Calculated properties

[RPBE ΔSCF on r²SCAN+rVV10 geometries] clean TiN(100), surface Ti atom (bonded to 5 N, and to C of the adsorbate; 0.1 Å below the adsorbate-free surface's top heavy atom; one of 2 alike) beside intact adsorbed CoCp(CO)2, θ = 0.86 nm⁻² (remark: its lab check passed, but had no case like this; partly dissociated, with a bond stretched by over 18%): Ti 2p3/2 binding energy shift relative to the substrate peak = 0.08 eV